Q: What does HSE06 give for AgCo (R-3m, #166) (pressurized to 8 GPa)?
A: The D(E) averaged from about 0.2 eV below to about 0.2 eV above EF is 0.438 states/eV per atom, the electron spin polarization in an energy window around EF is -52.59 % and the maximum atom-resolved spin moment is 2.168 μ_B.

Q: What does SCAN give for CaAl2 (R-3m)?
A: The D(E) averaged from about 0.2 eV below to about 0.2 eV above EF is 0.400 states/eV per atom and the average band velocity magnitude at EF is 7.558 10⁵ m/s.

Task: estimate the r2SCAN+rVV10 result for RuZrSr2O6 (Fm-3m, #225).
Answer: D(E) averaged from about 0.2 eV below to about 0.2 eV above EF 0.246 states/eV per atom, electron spin polarization in an energy window around EF -100 % and maximum atom-resolved spin moment 1.461 μ_B

Q: What does HSEsol+SOC give for Ag2CoLa4 (C2/m, #12) (pressurized to 6 GPa)?
A: The D(E) averaged from about 0.2 eV below to about 0.2 eV above EF is 0.663 states/eV per atom.

Q: What does r2SCAN give for ZnNi6Ti (P-6m2, #187)?
A: The D(E) averaged from about 0.2 eV below to about 0.2 eV above EF is 0.864 states/eV per atom, the electron spin polarization in an energy window around EF is -55.59 % and the maximum atom-resolved spin moment is 0.196 μ_B.

Task: estimate the PBEsol result for SrPdAs (P-6m2) (on the lattice of BaPdAs).
Answer: D(E) averaged from about 0.2 eV below to about 0.2 eV above EF 0.484 states/eV per atom, average band velocity magnitude at EF 5.971 10⁵ m/s, shear modulus (VRH average) 24.65 GPa, Hill-averaged Young's modulus 63.52 GPa, elastic stiffness constant C11 114.5 GPa and elastic stiffness constant C12 60.52 GPa

Q: What does LDA+SOC give for IrBaGeO6 (P312, #149) ((0001) plane strained biaxially by +2%)?
A: The D(E) averaged from about 0.2 eV below to about 0.2 eV above EF is 0.600 states/eV per atom, the maximum atom-resolved spin moment is 0.320 μ_B and the maximum on-site orbital magnetic moment (absolute value) is 0.113 μ_B.

Q: What does LDA give for Sn3AuBa (I4mm, #107) ((001) plane strained biaxially by -3%)?
A: The D(E) averaged from about 0.2 eV below to about 0.2 eV above EF is 0.267 states/eV per atom.

Q: What does r2SCAN give for W2TaB4 (Immm, #71) ([100]–[010] shear strain: +3.38%)?
A: The D(E) averaged from about 0.2 eV below to about 0.2 eV above EF is 0.295 states/eV per atom, the energy difference ΔE with respect to the unstrained lattice is 9.228 meV atom⁻¹ and the σ_shear is 8.893 GPa.

Q: What does r2SCAN+rVV10 give for Au5Hf (Cmmm, #65) (lattice fixed to that of HfRh5)?
A: The D(E) averaged from about 0.2 eV below to about 0.2 eV above EF is 0.434 states/eV per atom.

Task: estimate the r2SCAN result for FeTi5 (C2/m, #12).
Answer: D(E) averaged from about 0.2 eV below to about 0.2 eV above EF 1.195 states/eV per atom

Task: estimate the TM result for Al5Ni4Ti (P4/mmm, #123) ((001) plane strained biaxially by +1%).
Answer: D(E) averaged from about 0.2 eV below to about 0.2 eV above EF 0.500 states/eV per atom